Calculated properties

We ran DFT-PBEsol on randomly placed Ge atoms on Si sites in WSi2 in I4/mmm (5.8 per 100 lattice sites, or 9% of the Si sites) and found that its typical distance from Ge to the nearest Ge is 3.03 Å, its typical distance from Ge to the nearest W is 2.62 Å, its typical distance from Ge to the nearest Si is 2.62 Å, its typical distance from W to the nearest W is 3.20 Å, its typical distance from W to the nearest Si is 2.59 Å and its typical distance from Si to the nearest Si is 2.59 Å.

When randomly distributed substitutional Ge on Si sites in orthorhombic TiSi2 (titanium disilicide) in No. 70 (11.9 per 100 lattice sites, or 18% of the Si sites) is calculated with DFT-PBEsol, the typical distance from Ge to the nearest Ge is 2.87 Å, the typical distance from Ge to the nearest Ti is 2.56 Å, the typical distance from Ge to the nearest Si is 2.56 Å, the typical distance from Ti to the nearest Ti is 3.18 Å, the typical distance from Ti to the nearest Si is 2.54 Å and the typical distance from Si to the nearest Si is 2.51 Å.